We ran r²SCAN with independent particles and r²SCANh's gap, at long wavelengths on orthorhombic CaAg₂SiSe₄ (I222) (gap: own, wavelength: 589, thickness: 500) and found that its long-wavelength refractive index (IPA) is 2.561 and its independent-particle birefringence Δn in the long-wavelength limit is 0.202.

We ran r²SCAN with independent particles and HSE06's gap, at long wavelengths on Cu4HfTe4 (I-42m) (gap: HSE06, wavelength: 800, thickness: 500) and found that its long-wavelength refractive index (IPA) is 3.042 and its independent-particle birefringence Δn in the long-wavelength limit is 0.029.

We ran r²SCAN with independent particles and HSE06's gap, at long wavelengths on hexagonal lutetium zinc arsenide (LuZn₃As₃) (P6₃/mmc) (gap: HSE06, wavelength: 589, thickness: 500) and found that its long-wavelength refractive index (IPA) is 3.49 and its independent-particle birefringence Δn in the long-wavelength limit is 0.010.

We ran r²SCAN with independent particles and r²SCANh's gap, at long wavelengths on cubic Si₃As₄ (P4̄3m) (gap: own, wavelength: 589, thickness: 500) and found that its long-wavelength refractive index (IPA) is 3.539 and its independent-particle birefringence Δn in the long-wavelength limit is 0.000.